Computed values

Q: What does MACE-MPA-0 (machine-learned potential) give for monoclinic AlIn3O6 [Cm] (remark: without LO-TO splitting)?
A: The highest zone-center phonon is 671 cm-1.

Q: What does optB88-vdW give for 2H-tungsten telluride (remark: without LO-TO splitting)?
A: The highest zone-center phonon is 227 cm-1.

Q: What does PBE give for rock-salt ScP [Fm-3m] (remark: without LO-TO splitting)?
A: The highest zone-center phonon is 302 cm-1.

Q: What does PET-OMat-S (machine-learned potential) give for α-lithium gallium oxide (under uniaxial strain of -1.5% in the [0001] direction) (remark: without LO-TO splitting)?
A: The highest zone-center phonon is 560 cm-1.

Q: What does PET-MAD-S 1.6 (machine-learned potential) give for orthorhombic Al4PAs3 [Amm2] (remark: without LO-TO splitting)?
A: The highest zone-center phonon is 394 cm-1.

Task: estimate the PET-OMat-S (machine-learned potential) result for InGaN2 [P3m1] (-1% biaxial strain in the (10-10) plane) (remark: without LO-TO splitting).
Answer: highest zone-center phonon 633 cm-1

Q: What does r2SCAN give for hcp ruthenium metal [P6_3/mmc] (under biaxial strain of -2.4% in the (11-20) plane) (remark: without LO-TO splitting)?
A: The highest zone-center phonon is 303 cm-1.

Task: estimate the PET-OMAD-S (machine-learned potential) result for Cu2TlInSe4 [I-4] (remark: without LO-TO splitting).
Answer: highest zone-center phonon 201 cm-1